HSE06-D3(BJ)//r²SCAN+rVV10 with a CCSD(T) cluster correction run on a-SiO2 (1.4 free OH nm⁻²), etch step (*O)2SiF2 + HF(g) → (*O)SiF3 + *OH (HF breaking the Si-O back bond, with a neighbouring group of the surface as the proton's relay; once the site has reacted with 1 HF), at the Si atom initially bonded to two F (1.58, 1.58 Å) and two O (1.59, 1.60 Å), 1.60 Å bond cleaved, 1.45 nm² surface cell (remark: r2SCAN+rVV10 missed its lab check on barriers; one patch of a glass that a learned potential made; one site of one small amorphous model; other bonds change too; the surface is metastable, as it has a lower form) finished: intrinsic activation barrier (referenced to the adsorbed reactants) = 1.54 eV, barrier height relative to the separated reactants = 1.16 eV, effective barrier (largest energy rise from an earlier to a later state along the pathway) = 1.54 eV